Q: What does DFT-PBE give for Mo5TaN6 [C2/m]?
A: The density of states within about 0.4 eV of the Fermi level is 0.413 states/eV per atom.